With r2SCAN, we obtain for the O-vacancy pair (OP–VGa) in zinc-blende GaP (space group F-43m) (C3v-symmetric defect, net charge -2) (remark: the cell may be too small) a mean distance from O to 3 Ga neighbours (for the defect's O, 64-site cell, one k-point) of 2.001 Å and a net spin moment of 0 μB.

With HSE06 at r2SCAN's lattice, we obtain for As-site O (OAs) in ZB GaAs (C3v-symmetric defect, net charge +1) a mean distance from O to 3 Ga neighbours (for the defect's O, 64-site cell, one k-point) of 2.017 Å.